DFT results

Compound & Symmetry & Theory & Mixing energy relative to La$_{2}$InGe$_{2}$ and Ce$_{2}$InGe$_{2}$ in the P4/mbm structure [meV per atom] & ν$_{H}$ & Longitudinal sound velocity v$_{l}$ (polycrystalline) [km/s] & Speed of sound (shear waves, polycrystal) [km/s] & Debye temperature Θ$_{D}$ from the average sound velocity [K] \\
\hline
Ce$_{3}$Ge$_{4}$In$_{2}$La & Amm2 & PBEsol & 4.477 & 0.252 & 4.082 & 2.350 & 270.1 \\